Computed values

When Cl on N's site in wurtzite InN in P63mc is calculated with DD-RSH-CAM, the r_min(Cl–In), charge state q = +2 is 2.57 Å and the displacement of Cl from the lattice site in charge state +2 is 0.08 Å. When the reaction Mo(CH2CHCH2)Cp(CO)2* → Mo(cyclo[CCHCHCHCH])(CH2CHCH2)(CO)2* + H* on Mo(111) is calculated with r2SCAN+rVV10//rev-vdW-DF2 (remark: the same calculation in rev-vdW-DF2 missed its lab check), the activation energy (Ea) relative to the adsorbed reactant state is 0.76 eV and the transition-state energy referenced to the vapour-phase reactant is -3.76 eV. We ran r2SCAN ΔSCF on a Ga atom (neighbours O at 1.83, 1.90, 1.95 and 2.05 Å; H at 1.70 Å; nearest metal Zn at 2.90 Å; 1.7 Å from the defect) at interstitial H (charge -1; as H on metal; nearest metals Ga at 1.7 Å, Zn at 1.9 Å, Ga at 2.4 Å, Ga at 2.6 Å and Ga at 3.2 Å) in amorphous InGaZnO4 (cooled at 3 K/ps) (remark: not checked against measurements; a learned potential made the glass; usually not the lowest form at this charge; without the cell's charged background, about 0.2 eV higher per unit of positive charge) and found that its core-electron binding energy shift ΔCEBE of Ga 2p from the Ga mean in the defect-free film is -0.24 eV. We ran r2SCAN+rVV10 on wurtzite AlN with 8.33% Zn and 8.33% Ge on the cation sublattice (σ = 0, single SQS configuration, Al40Zn4Ge4N48) and found that its cell volume per cation is 21.09 Å^3, its c/a ratio is 1.609 and its mean internal coordinate u is 0.3806. When Fe-doped wurtzite AlN with Fe on 16.7% of cation sites (σ = 0, single SQS configuration, Al40Fe8N48) is calculated with r2SCAN+rVV10 (remark: an electronic state is unsure), the Bader charge of Al (average) is 2.50 e, the Bader charge of Fe (average) is 1.54 e and the Bader charge of N (average) is -2.34 e. We ran ωB97M-V//ωB97X-D3(BJ) on gaseous SnOCl2 (name: dichlorooxotin) (remark: not checked against measurements) and found that its vertical ionization potential is 10.24 eV, its adiabatic ionization potential is 9.78 eV, its EA (vertical) is 1.63 eV and its adiabatic EA is 3.08 eV. We ran transition-state theory on r2SCAN+rVV10 on Si2Cl6 adsorbed on methylated amorphous SiO2 (a model of SiOCH), with 2.8 Si-CH3 and 1.4 OH per nm² (1.45 nm² cell, gas at 10 Pa) (remark: not checked against measurements; one patch of a glass that a learned potential made; the slab may have a lower form) and found that its common logarithm of the fraction of sites occupied by the intact molecule at equilibrium at 250 °C, disregarding reactions is -8.6. When interstitial Ni in 4H-SiC in P63mc is calculated with r2SCAN with HSE06 band edges (remark: a lower state may be missing; a further charge may be stable), the lowest thermodynamically stable charge state is 0.00 e.